Calculated properties

Calculations on BiBaO2I (130) in Cmcm (BiBaO2I termination above BiBaO2I) with r2SCAN yield a vertical relaxation of surface barium (negative towards the centre of the slab) of -0.21 angstrom, a vertical relaxation of surface bismuth (negative towards the centre of the slab) of -0.01 angstrom, a vertical relaxation of surface oxygen (negative towards the centre of the slab) of -0.17 angstrom and a vertical relaxation of surface iodine (negative towards the centre of the slab) of 0.11 angstrom.
With r2SCAN, we obtain for AlLiNa2F6 (010) in P2_1/c (F termination above F) a vertical relaxation of surface fluorine (negative towards the centre of the slab) of -0.12 angstrom.
Calculations on the (10-1) surface of Sn5Te6 in C2/m (ending in Sn5Te6 over Sn5Te6) with r2SCAN+rVV10 yield a vertical relaxation of surface tin (negative towards the centre of the slab) of -0.17 angstrom.
With r2SCAN+U, we obtain for SrMnC2O6 (01-12) in R-3 (a half layer of O termination above C, O, a half layer of O and SrMn) a vertical relaxation of surface oxygen (negative towards the centre of the slab) of -1.76 angstrom.
With r2SCAN+U, we obtain for V2FeAgO7 (100) in P-1 (O termination above O and AgFe) a vertical relaxation of surface oxygen (negative towards the centre of the slab) of -0.15 angstrom.
With r2SCAN, we obtain for CsCl-type IrZr (111) (a half layer of Zr termination above Ir) a vertical relaxation of surface zirconium (negative towards the centre of the slab) of -0.20 angstrom.
Calculations on Sc6Se5S (10-1) in C2/m (Sc termination above Sc4Se5S) with r2SCAN yield a vertical relaxation of surface scandium (negative towards the centre of the slab) of -0.45 angstrom.
Calculations on the (111) surface of Mg2Al4Si5O18 in Cccm (ending in half a plane of O over MgO) with r2SCAN yield a vertical relaxation of surface oxygen (negative towards the centre of the slab) of -0.05 angstrom.
Calculations on the (010) surface of CrP3O9 in P21/c (ending in O over PO) with r2SCAN+U yield a vertical relaxation of surface oxygen (negative towards the centre of the slab) of 0.12 angstrom.
With r2SCAN, we obtain for GaCaBaF7 (010) in P2/c (a half layer of F termination above 2 F) a vertical relaxation of surface fluorine (negative towards the centre of the slab) of -0.09 angstrom.
Calculations on ScYS3 (001) in Pnma (2 S termination above S) with r2SCAN yield a vertical relaxation of surface sulfur (negative towards the centre of the slab) of -0.02 angstrom.
With r2SCAN, we obtain for the (10-1) surface of Na2Zn(OH)4 in P21/c (ending in NaO over H) a vertical relaxation of surface sodium (negative towards the centre of the slab) of 0.09 angstrom and a vertical relaxation of surface oxygen (negative towards the centre of the slab) of -0.07 angstrom.
With r2SCAN+rVV10, we obtain for rock-salt lead(II) selenide (210) (PbSe termination above PbSe) a vertical relaxation of surface selenium (negative towards the centre of the slab) of -0.12 angstrom and a vertical relaxation of surface lead (negative towards the centre of the slab) of -0.24 angstrom.
Calculations on the (010) surface of Fe(TeO3)F in P21/c (ending in F (out of O2F) over half a plane of Fe, Te, O, O2F, 2 O (out of O2F) and O) with r2SCAN+U yield a vertical relaxation of surface fluorine (negative towards the centre of the slab) of -0.19 angstrom.
Calculations on MgSc3O (111) in Pm-3m (a half layer of O termination above Sc3Mg) with r2SCAN yield a vertical relaxation of surface oxygen (negative towards the centre of the slab) of -0.51 angstrom.
With r2SCAN+rVV10, we obtain for C16H36Ag2N4O5 (20-1) in C2 (H termination above H and CH5N) a vertical relaxation of surface hydrogen (negative towards the centre of the slab) of 0.14 angstrom.